ScTi2N3 in P-3m1 (element: N, hole: half) was studied in r²SCAN, with half a hole, where its N K-edge energy at the first inflection point in the half-core-hole approximation equals 397.4 eV, its N K-edge first peak position (half core hole) equals 399.0 eV, its σ_abs at the first N K-edge peak (0.5 core hole) equals 1.459 Mb and its energy of the strongest N K-edge peak with a half core hole equals 399.0 eV.